Calculations on a (100) slab of tetragonal SmNi2Ge2 (space group I4/mmm, #139) (4.1-Å-thick slab) with HSE12 (remark: doubtful: it includes the strain energy of another functional's geometry) yield a surface energy γ of 1.23 J/m2.
Calculations on Nb(Ir) in rhombohedral Ca4IrO6 (space group R-3c, #167) (1-in-4 replacement) with PBEsol yield a substitutional energy of -6.29 eV.